Computed values

Calculations on a titanium-for-gallium substitution (Ti_{Ga}) in chalcopyrite silver gallium diselenide (site fraction 1/8) with PBEsol yield a net spin magnetisation per cell of 0.926 μB and a maximum spin magnetic moment on a single atom of 0.675 μB.
Calculations on Ga substituting for Al (next to 6 Al, 6 Ni and 2 Pt) in PtNi2Al3 (Pmmm) (1 in 12) with r2SCAN yield a cell length a of 2.942 angstrom, a unit-cell parameter b of 5.841 angstrom, a c-axis length of 8.849 angstrom, a mean dopant–neighbour distance over the 14 closest atoms of 2.707 angstrom and a change in cell volume per atom of 0.141 %.
With PET-OMat-S (machine-learned potential), we obtain for triclinic Al3Sc6InGa2N12 (#2) a VRH shear modulus G of 113.5 GPa, a Young's modulus (Voigt–Reuss–Hill average) of 286.4 GPa, a frequency of the highest optical mode at Γ in the computed cell of 697.0 cm-1, an AlSc2InN4–AlSc2GaN4 mixing energy (P2/m endmembers as reference) of 5.941 meV atom⁻¹, a Voigt-Reuss-Hill Poisson ratio ν_VRH of 0.262 and a polycrystalline longitudinal sound velocity of 8.361 km s⁻¹.
With r2SCAN, we obtain for the neutral carbon vacancy (V_{C}) (next to 6 Nb) in trigonal hafnium tantalum niobium carbide (Hf2TaNb3C6) (#164) (48-atom host supercell) a mean outward relaxation of the nearest neighbours around the defect of 0.070 angstrom and a maximum atomic displacement in the host lattice of 0.077 angstrom.